First-principles data

Task: estimate the WC result for TiN (+2% axial strain in the [001] direction).
Answer: electronic DOS in a window of about ±0.2 eV centered on the Fermi energy 0.429 states/eV per atom and average v_F 6.945 10⁵ m/s